Calculated properties

formula  case  method  remark  thermochemical threshold energy at 0 K [eV]
gas-phase electron-attachment dissociation of BCl2[N(SiMe3)2] into BCl2 + [N(SiMe3)2]⁻  hmds: bis(trimethylsilyl)amido  ωB97M-V//ωB97X-D3(BJ)  not checked against measurements  3.12
the gas-phase dissociative ionization e⁻ + AsMe2(tBu) → AsMe(tBu) + CH3⁺ + 2 e⁻  -  CCSD(T)//ωB97X-D3(BJ)  not checked against measurements  12.56
gas-phase dissociative electron attachment e⁻ + Nb(O)H(OiPr)2 → NbO(OiPr)2 + H⁻  -  PBE0-D3(BJ)//ωB97X-D3(BJ)  not checked against measurements  2.46
gas-phase dissociative electron attachment e⁻ + Hf(vinyl)(NMe2)3 → Hf(vinyl)(NMe2)2⁻ + NMe2  -  PBE0-D3(BJ)//ωB97X-D3(BJ)  not checked against measurements  3.94
gas-phase dissociative ionization e⁻ + CrO2(OH)(OiPr) → CrO2(OH)⁺ + OiPr + 2 e⁻  -  B2GP-PLYP-D3(BJ)//ωB97X-D3(BJ)  not checked against measurements  13.22
gas-phase ion-pair dissociation e⁻ + CrOF4 → CrF4⁻ + O⁺ + e⁻  -  CCSD(T)//ωB97X-D3(BJ)  not checked against measurements; a large triples correction  12.25
gas-phase dissociative ionization e⁻ + CuH(vtms) → Cu(vtms) + H⁺ + 2 e⁻  vtms: vinyltrimethylsilane  CCSD(T)//ωB97X-D3(BJ)  not checked against measurements  17.21
the gas-phase dissociative electron attachment e⁻ + Fe(CO)3(thf) → Fe(CO)3⁻ + THF  thf: tetrahydrofuran  B2GP-PLYP-D3(BJ)//ωB97X-D3(BJ)  not checked against measurements; spin-contaminated; a ground state's spin is unsure  -0.85
gas-phase ion-pair formation e⁻ + BMe2Ph → BMePh⁺ + CH3⁻ + e⁻  -  r²SCAN-D4//ωB97X-D3(BJ)  not checked against measurements  10.00
the gas-phase dissociative electron attachment e⁻ + HfH(NMe2)2 → HfH(NMe2)⁻ + NMe2  -  r²SCAN-D4//ωB97X-D3(BJ)  not checked against measurements  3.77
the gas-phase dissociative electron attachment e⁻ + Hf(OMe)4(OMe2) → Hf(OMe)3(OMe2)⁻ (as loosely held pieces) + OCH3  -  ωB97M-V//ωB97X-D3(BJ)  not checked against measurements  5.01
gas-phase dissociative ionization e⁻ + Te(tBu)Cl → TeCl + tBu⁺ + 2 e⁻  -  r²SCAN-D4//ωB97X-D3(BJ)  not checked against measurements  8.60
gas-phase dissociative electron attachment e⁻ + CoCp(NMe3) → Co(NMe3)⁻ (as loosely held pieces) + Cp  -  ωB97M-V//ωB97X-D3(BJ)  not checked against measurements  3.29
gas-phase dissociative ionization e⁻ + LaCl2(NEt2) → LaCl2 + NEt2⁺ (rearranged) + 2 e⁻  -  B2GP-PLYP-D3(BJ)//ωB97X-D3(BJ)  not checked against measurements  8.83
gas-phase dissociative ionization e⁻ + AlH2(SMe) → AlH2 + SMe⁺ (rearranged) + 2 e⁻  -  ωB97M-V//ωB97X-D3(BJ)  not checked against measurements  11.80
the gas-phase dissociative ionization e⁻ + Sc(NH2)(OEt)2 → Sc(NH2)(OEt)⁺ + OEt + 2 e⁻  -  PBE0-D3(BJ)//ωB97X-D3(BJ)  not checked against measurements; a structure keeps a stray imaginary mode  10.42